Calculated properties

BEEF-vdW + harmonic transition-state theory on rescaled rev-vdW-DF2 geometries and vibrations predicts that near-surface N out-diffusion in Mo(110) (weakest-bound N_ads of 6 per cell (10.7 atoms nm⁻²), starting 2.15–4.3 Å below the surface and ending in the first 2.15 Å below it, both at minimum-energy sites, coadsorbates staying on the surface) (remark: not checked against measurements; a whole plane shifted sideways, so it may depend on the slab's size) has a decimal logarithm of the rate constant k in reciprocal seconds at 200 °C of 3.0, a decimal logarithm of the rate constant k in reciprocal seconds at 300 °C of 4.8 and a decimal logarithm of the rate constant k in reciprocal seconds at 400 °C of 6.0.
transition-state theory on r²SCAN+rVV10 predicts that the reaction B-N + H2 → B-H + H-N of one molecule with one B-N bond in amorphous sp² network of BN (at a typical 1.45 Å bond making B–N–B angles of 116° and 130°, target B bonded to 3 N, leaving N to 3 B) (remark: not checked against measurements; the glass is a bond-switching model; may be several orders of magnitude too high; the attacked bond doesn't fully break; no tunnelling or back reaction) has a log10(k/s⁻¹) at 25 °C, with the molecule already next to the bond of 1.5 and a log10 per-bond rate (s⁻¹, equilibrated with 1 bar of gas, 25 °C) of -28.1.